DFT results

formula & space group & functional & remark & ΔE$_f$ [eV per atom] \\
\hline
NbMoCo$_6$ & P-6m2 & MACE-MPA-0 (machine-learned potential) & - & -0.09 \\
Ru2PtIrSi4 & Pm & PW91 & doubtful: it includes the strain energy of another functional's geometry & -0.64 \\
HfTi2VO8 & Pmmm & DFT (PBE) & - & -2.89 \\
Mg3Bi & Pm-3m & PET-OMAD-S (machine-learned potential) & - & -0.15 \\
NiGeC & F-43m & MACE-MPA-0 (machine-learned potential) & - & 0.93 \\
SmV$_3$Ni$_2$ & P6/mmm & DFT (PBE) & - & 0.01 \\
TaCrN$_2$ & P3m1 & DFT-LDA & doubtful: it includes the strain energy of another functional's geometry & -0.85 \\
Ge$_2$Sc$_2$Se$_5$ & P-3m1 & PBE+rVV10L & doubtful: it includes the strain energy of another functional's geometry & -1.01 \\
TaV2N3 & P-6m2 & AM05 & doubtful: it includes the strain energy of another functional's geometry & -1.42 \\
Co$_2$RhNi & Cmmm & DFT (PBEsol) & - & 0.06 \\
Sn2PbSi5 & Cmm2 & TPSS & doubtful: it includes the strain energy of another functional's geometry & 0.27 \\
VHfTaSe6 & P3m1 & DFT-LDA & doubtful: it includes the strain energy of another functional's geometry & -0.90 \\